DFT results

MgSnSSe (P-6m2) by PBE0@PBE -> calculated band-gap energy 1.92 eV
beta-MoSi2 (P6222), +0.8% uniaxial strain along [1-100] by HSEsol -> calculated band-gap energy 0.53 eV
RbNaH2O2 (Pm), under biaxial strain of +3% in the (001) plane, other dimensions fixed by GW (G₀W₀@PBE) -> calculated band-gap energy 5.21 eV
PdNiSi2 (P4mm), at 3 GPa by r²SCAN -> calculated band-gap energy 0.00 eV
Hf2Ru2AsP (P-6), under biaxial strain of +2% in the (0001) plane, other dimensions fixed by DFT-LDA -> calculated band-gap energy 0.00 eV
Ga2NP (P3m1), -2% biaxial strain in the (0001) plane by revPBE -> calculated band-gap energy 0.00 eV
TaNbW2As8 (Cm), under biaxial strain of -3% in the (100) plane, other dimensions fixed by GGA-PBEsol -> calculated band-gap energy 0.00 eV
Ba2ZrTiS6 (P-3m1) by GGA-PBE -> calculated band-gap energy 0.00 eV